rock salt AlN with Ca on 25% of the cation sites and Zr on 25% of the cation sites, stress-free, one quasi-random Al24Ca12Zr12N48 cell; r²SCAN+rVV10; volume per cation site: 22.40 Å³
triclinic ordered Hf₀.₅Zr₀.₅O₂ (P1̄, #2), W_Hf, alloy with an ordered atomic arrangement; HSE; emission width at 300 K (hole capture at charge +1): 0.65 eV
amorphous In-Ga oxide (In:Ga = 1:1), O atom (bonded to 2 In and 1 Ga at 1.83 to 2.15 Å), defect-free, quenched sample 4; HSE06 on r²SCAN geometries (remark: such values missed their lab check; a learned potential made the glass); quadrupole coupling C_Q of ¹⁷O: 4.88 MHz
Nb5Cu4Si4 (I4/m), r2SCAN structure; r²SCAN with spin–orbit coupling + Boltzmann transport with a constant relaxation time (remark: the same calculation in r2SCAN missed its lab check on Hall coefficients for a constant mean free path); ordinary weak-field Hall coefficient at 295 K (negative if electron-like) (field along a): 0.946 ×10⁻¹⁰ m³/C; ordinary weak-field Hall coefficient at 295 K (negative if electron-like) (field along c): -12.9 ×10⁻¹⁰ m³/C; ordinary weak-field Hall coefficient at 295 K (negative if electron-like) (averaged over directions): -3.68 ×10⁻¹⁰ m³/C
amorphous Ga₂O₃, O atom (bonded to 3 Ga at 1.85 to 1.99 Å), quenched, defect-free, sample ID 4; r²SCAN with semicore states (remark: such values missed their lab check; a learned potential made the glass); quadrupole coupling C_Q of ¹⁷O: 5.54 MHz
clean W(110) surface, reaction MoCl5 → MoCl4* + Cl* at a full inhibitor layer of 1-hexene (bound by BuCHCH2 → C6H11* + ½ H2; 3.4 per nm²), less one molecule per cell,, lateral cell area: 1.48 nm²; rev-vdW-DF2//r²SCAN+rVV10 (remark: not checked against measurements; an unconfirmed saddle; the inhibitors move aside, over an unknown barrier); transition-state energy (relative to the separated reactants): -2.29 eV; activation barrier (from the adsorbed state): 0.10 eV; shift of the transition-state energy by the inhibitor (inhibited less uninhibited surface, each at its best site): 3.85 eV
N–Cl pair (neutral atoms, isolated), pair energy minus the sum of the isolated-atom energies, lowest state found; scalar-relativistic r²SCAN (remark: not checked against measurements); interaction energy (0.35 Å apart): 820.3 eV; interaction energy (0.4 Å apart): 585.7 eV; interaction energy (0.45 Å apart): 433.0 eV; interaction energy (0.5 Å apart): 330.4 eV; interaction energy (0.6 Å apart): 205.0 eV; interaction energy (0.7 Å apart): 122.1 eV
diamond cubic Si (Fd-3m), Ga on Si's site next to interstitial C, charge 0, spin 1/2, about C2v symmetry, nucleus: Si with 4 Si at 2.33 to 2.36 Å, 3.23 Å from the atom with the most spin, mean of 4 alike; HSE (remark: the isotropic part lacks core polarization); isotropic ²⁹Si hyperfine coupling a: -35.9 MHz; axial ²⁹Si hyperfine coupling b (A∥ = a + 2b): -4.11 MHz
Mo deposition via MoF₅(g) + 5/3 SiH₃CH₃(g) → Mo(s) + 5/3 SiF₃CH₃(g) + 5/2 H₂(g); RPBE//rev-vdW-DF2 (remark: this method missed its lab check, putting depositions too far uphill); electronic reaction energy: -5.49 eV; reaction free energy with each gas at 1 bar (200 °C): -6.03 eV; reaction free energy with each gas at 1 bar (300 °C): -6.14 eV; reaction free energy with each gas at 1 bar (400 °C): -6.25 eV
SiI₂ adsorbate on the Ni/Si-terminated NiSi(111) facet; rev-vdW-DF2 (remark: the surface itself rearranges; a bond is so stretched that an adsorbate may be little more than its pieces; some starts fell apart, so it may be short-lived); shortest bond from adsorbate I to surface Si: 2.53 Å; shortest bond from adsorbate Si to surface Ni: 2.26 Å; shortest bond from adsorbate Si to surface Si: 2.36 Å; Si-I bond length within the adsorbate: 2.50 Å
CCCCC adsorbed on C54-TiSi₂(111) with Si termination; optB88-vdW//rev-vdW-DF2 (remark: the same calculation in rev-vdW-DF2 missed its lab check); formation energy (against CH4(g) and H2(g)): 8.01 eV
a-HfO₂-coated a-In₃GaZn₂O₈, added Sn atom (bonded to 6 O at 1.99 to 2.13 Å; 3.1 Å into the amorphous In3GaZn2O8 from the interface) at Sn on In's site with added H (charge +2; 4.4 Å into the amorphous In3GaZn2O8 from the interface) in a stack; HSE06 ΔSCF (remark: atoms' shifts narrowly missed their lab check; one small model of the interface); core-level Sn 3d5/2 binding energy (from the valence band maximum of amorphous In3GaZn2O8, calibrated to one measured line): 485.07 eV
OH-terminated α-Al₂O₃(0001) with 15.3 bridging OH nm⁻², band of the skeletal bend at C bonded to three C (2 modes per cell) at the reacting site after the step O-H* + Hf(MeCp)2Me(OMe) → O-Hf(MeCp)2(OMe)* + CH4, lateral cell size 1.4 nm²; r²SCAN+rVV10 (remark: such values missed their lab check in r2SCAN+rVV10; the product may have lower forms); harmonic wavenumber of the band's lowest mode: 647 cm-1; harmonic wavenumber of the band's highest mode: 661 cm-1
RP-phase Sr₃Ti₂O₇ with 1 Ba_Sr per 2 f.u., stress-free, space group Cmmm, the ideal Ruddlesden-Popper cell's axes a ≤ b; GGA-PBEsol (remark: the same calculation in PBEsol on the r2SCAN+rVV10 structure missed its lab check); optical permittivity along a: 5.60; optical permittivity along b: 5.60; optical permittivity along c: 5.30
amorphous In-Ga-Zn oxide (In:Ga:Zn = 1:1:2), O atom (of a hydroxyl; neighbours In at 2.17 Å (which has 5 O), Zn at 2.26 Å (6 O), In at 2.27 Å (5 O); H at 0.971 Å; 0.97 Å from the defect) at interstitial H (charge +1; as a hydroxyl; nearest metals In at 2.5 Å, In at 2.6 Å, Zn at 2.7 Å, In at 2.8 Å and Zn at 2.8 Å); LAK ΔSCF on r²SCAN geometries (remark: a learned potential made the glass; without the cell's charged background, about 0.2 eV higher per unit of positive charge); core-level O 1s binding-energy shift (relative to its element's mean in the defect-free film): 1.50 eV
freestanding (001)-oriented ZrO₂ thin film 6 cation layers thick, cut from the ferroelectric orthorhombic Pca2_1 phase, spontaneous polarization along c, positive termination gains 1 Cl⁻ and negative termination gains 1 H⁺, both per 27 Å²; r²SCAN+rVV10 (remark: not checked against measurements); spacing between cation layers 1 and 2 (counted from the polarization's positive face): 2.375 Å; spacing between cation layers 2 and 3 (counted from the polarization's positive face): 2.510 Å; spacing between cation layers 3 and 4 (counted from the polarization's positive face): 2.521 Å; spacing between cation layers 4 and 5 (counted from the polarization's positive face): 2.551 Å; spacing between cation layers 5 and 6 (counted from the polarization's positive face): 2.508 Å
orthorhombic hafnia (Pca2₁, #29), Crᵢ, growth conditions chosen to minimise the dopant's formation energy, Cr chemical potential 0 eV referenced to the element; r²SCAN with HSE06 band edges (remark: a lower state may be missing; not checked against measurements); formation energy with Fermi level at valence band top (charge +3): -6.73 eV; formation energy with Fermi level at valence band top (charge +2): -3.06 eV; formation energy with Fermi level at valence band top (charge +1): 0.83 eV; formation energy with Fermi level at valence band top (charge 0): 5.59 eV; formation energy with Fermi level in mid gap: 2.39 eV
clean NiAl(110) slab, N atom (bonded to 2 C and Sn, and to Al of the surface; N-C 1.47 Å, N-Sn 2.45 Å, N-surface Al 1.98 Å; one of 2 alike) of intact adsorbed Sn(NMe2)4, adsorbate coverage of 1.08 per nm²; PBEsol ΔSCF on r²SCAN+rVV10 geometries (remark: not checked against measurements; partly dissociated, with a bond stretched by over 18%); core-level N 1s binding-energy shift (relative to N bonded to 2 C and Sn in gaseous Sn(NMe2)4, after adding the adsorbate-free surface's work function): -0.67 eV
amorphous InGaZnO₄ with a low mass density of 4.75 g cm⁻³, O atom (bonded to 1 Ga and 2 Zn; 2.89 Å from the defect) at an O vacancy holding one H (charge -1; as H on metal; the missing O was bonded to 2 In and 1 Ga; nearest metals Ga at 1.7 Å, In at 1.9 Å, Ga at 3.3 Å, Zn at 3.6 Å and In at 3.7 Å); r²SCAN (remark: such values missed their lab check; a learned potential made the glass; it may ionize in a larger cell; metals trap two of the electrons, and in HSE06 such forms are almost never as stable as charge +1); quadrupole coupling C_Q of ¹⁷O: 4.96 MHz; field-gradient asymmetry η: 0.42
wurtzite AlN doped with 4.17% B on the cation sites, (0001) film, -3% epitaxial strain, one Al₄₆B₂N₄₈ SQS supercell; GGA-PBEsol (remark: not checked against measurements); lattice constant a: 2.998 Å; lattice constant c: 5.033 Å
ferroelectric Pca2_1 Hf₀.₅Zr₀.₅O₂(111) film sandwiched between N-terminated WN(0001) electrodes under short-circuit conditions, thickness = 6 cation planes, ordered alloy configuration, misfit strain applied to the NiAs-type WN electrodes, abrupt interfaces and a single domain assumed, polarization w.r.t. nonpolar cubic fluorite; LDA on r²SCAN+rVV10 geometries (remark: not checked against measurements; an electrode reconstructed); out-of-plane electric field in the film (negative if it opposes the polarization): 3.8 MV/cm
hexagonal palladium silicide (P6̄2m, #189), Pdᵢ; r²SCAN + dilute-defect thermodynamics (remark: not checked against measurements; the crystal distorts easily, so it may depend on the cell; a host atom left its site as it relaxed; may depend on the cell's size); effective formation energy at low temperature (stoichiometric crystal): 0.76 eV
orthorhombic Ge5 Ir3 La2 (Ibam, #72), geometry optimized at the r²SCAN level, axis convention c < a < b; LAK + Boltzmann transport with a constant relaxation time (remark: the same calculation in r2SCAN missed its lab check on Hall coefficients for a constant mean free path); ordinary weak-field Hall coefficient at 295 K (negative if electron-like) (field along a): 4.38 ×10⁻¹⁰ m³/C; ordinary weak-field Hall coefficient at 295 K (negative if electron-like) (field along b): -1.77 ×10⁻¹⁰ m³/C; ordinary weak-field Hall coefficient at 295 K (negative if electron-like) (field along c): 16.4 ×10⁻¹⁰ m³/C; ordinary weak-field Hall coefficient at 295 K (negative if electron-like) (averaged over directions): 6.35 ×10⁻¹⁰ m³/C
WC (P-6m2), free-standing 4.12 nm thick (0001) film, 29 atomic layers, both faces W-terminated, 300 K, current along [1-100]; PBEsol on rescaled r²SCAN geometries (remark: not checked against measurements); ballistic conductance per width (Fermi level shifted by -0.2 eV): 22.3 G₀/nm; ballistic conductance per width (Fermi level shifted by -0.1 eV): 19.7 G₀/nm; ballistic conductance per width (Fermi level shifted by +0.1 eV): 15.8 G₀/nm; ballistic conductance per width (Fermi level shifted by +0.2 eV): 13.6 G₀/nm